SnHfO₄ (P2₁/m, no. 11); PBE0@PBE; calculated min. direct gap 5.120 eV
Sb4Se3Te3 (C2/m); DFT-LDA; calculated energy band gap 0.00 eV; vs measured: Sb2Se1.5Te1.5 (alloy): optical gap = 0.09 eV (optical properties)